DFT results

Crystal  Method  Ideal work of separation [J m-2]  d_min (film–substrate) [Å]  Interfacial dipole energy [eV]
Y2O3 (110) on top of InAs (110)  r²SCAN+rVV10  0.617  2.15  -1.48